Computed values

r²SCAN gives CaPtC₂N₂ [No. 71] a density of 4.67 g/cm3, a formation energy ΔE_cp relative to the most competing phases of 237 meV atom⁻¹ and a crystal binding energy relative to isolated atoms of 5.87 eV atom⁻¹.
r²SCAN+U gives FeNa₄O₅ [No. 12] a density of 3.32 g/cm3 and a formation energy ΔE_cp relative to the most competing phases of 74 meV atom⁻¹.
r²SCAN+rVV10 gives TiCu₃CsS₄ [No. 3] a density of 3.82 g/cm3, a formation energy ΔE_cp relative to the most competing phases of 8 meV atom⁻¹ and a crystal binding energy relative to isolated atoms of 4.37 eV atom⁻¹.
PBE predicts that TiScN₂ [No. 166] has a density of 4.83 g/cm3, a formation energy ΔE_cp relative to the most competing phases of -9 meV atom⁻¹, a crystal binding energy relative to isolated atoms of 6.81 eV atom⁻¹ and a DOS(E_F) of 0.34 per eV per atom.